Simulation summary

Task: estimate the DFT-HSE06 result for LiZnVO4 in Cmcm, #63.
Answer: calculated least direct gap 4.57 eV